With DFT (r2SCAN), we obtain for monoclinic KCuH2O2 [C2, monoclinic] (at 5 GPa) a calculated smallest direct gap of 3.085 eV.
Calculations on a two-dimensional crystal of Ge4P2BrCl (uniaxial strain of +6% in the sheet plane, transverse to the shortest primitive vector, no Poisson relaxation) with PET-OMAD-S (machine-learned potential) yield an energy relative to the unstrained cell of 7.247 meV/atom and a uniaxial stress, positive in tension of 1.763 N/m.
Calculations on rhombohedral InGaNAs [R3m, rhombohedral] (+1% uniaxial strain parallel to [0001]) with PW91 yield a density of states within about 0.2 eV of the Fermi level of 0.115 states/eV per atom.
Calculations on hexagonal La6AgIn [P-6m2, hexagonal] with DFT-PBEsol yield a lowest optical phonon at the zone centre (negative if imaginary) of -45.32 cm⁻¹.